Simulation summary

* HfSiO4 (space group I-4m2), +0.75% biaxial strain in the (001) plane: DFT (LDA) a 3.710 angstrom, c-axis length 9.670 angstrom, ρ_calc 6.753 g/cm^3, mean nearest-neighbour distance 1.821 angstrom, shortest Si nearest-neighbour distance 1.733 angstrom, distance from Si to its farthest first-shell neighbor 1.876 angstrom; vs lab value: unstrained HfSiO4 (hafnon (zircon type), I41/amd): density 6.97 g/cm³